Calculations on a free-standing [111] nanowire (d = 0.87 nm) of OsSi (Pm3̄m, cubic) (24 atoms per repeat, as Os12Si12, 300 K, current along the wire) with RPBE on rescaled r2SCAN geometries (remark: not checked against measurements) yield a ballistic conductance for a Fermi level shift of -0.2 eV of 8.70 G₀, a ballistic conductance for a Fermi level shift of -0.1 eV of 8.53 G₀, a ballistic conductance for a Fermi level shift of +0.1 eV of 4.88 G₀ and a ballistic conductance for a Fermi level shift of +0.2 eV of 4.33 G₀.
With RPBE on rescaled r2SCAN geometries, we obtain for a free-standing [001] nanowire (d = 1.06 nm) of TiSi (Pnma, orthorhombic) (30 atoms per repeat, as Ti15Si15, 300 K, current along the wire) (remark: not checked against measurements) a ballistic conductance for a Fermi level shift of -0.2 eV of 2.88 G₀, a ballistic conductance for a Fermi level shift of -0.1 eV of 3.94 G₀, a ballistic conductance for a Fermi level shift of +0.1 eV of 2.75 G₀ and a ballistic conductance for a Fermi level shift of +0.2 eV of 2.76 G₀.
Calculations on a free-standing [001] nanowire (d = 0.84 nm) of ZrSi₂ (Cmcm, orthorhombic) (12 atoms per repeat, as Zr4Si8, 300 K, current along the wire) with r2SCAN (remark: not checked against measurements; magnetic here, unlike the bulk, perhaps spuriously; another spin state competes) yield a ballistic conductance Gb of 2.14 G₀, a G_ballistic/A of 0.303 ×10¹⁵ S/m², an area-normalized ballistic conductance relative to bulk of 0.808, a σ/σ_bulk in the constant relaxation time approximation with τ = τ_bulk of 0.400 and a majority-spin fraction of the ballistic conductance of 74 %.
Calculations on a free-standing 0.81 nm diameter [2-1-10] nanowire of Ta2N (P-3m1) (12 atoms per repeat, as Ta8N4, 300 K, current along the wire) with RPBE on rescaled r2SCAN geometries (remark: not checked against measurements) yield a ballistic conductance Gb of 2.85 G₀, a G_ballistic/A of 0.416 ×10¹⁵ S/m², an area-normalized ballistic conductance relative to bulk of 0.613, a σ/σ_bulk in the constant relaxation time approximation with τ = τ_bulk of 0.226 and a ballistic conductance fraction max(G↑, G↓)/(G↑ + G↓) of 51 %.